First-principles data

hexagonal KLuPo2 (P63/mmc, hexagonal)
functional: SG4
remark: doubtful: it includes the strain energy of another functional's geometry
E_form: -0.98 eV per atom

Al2AsSb (P3m1), at 0.5 GPa
functional: M06-2X
calculated VBM–CBM gap: 3.00 eV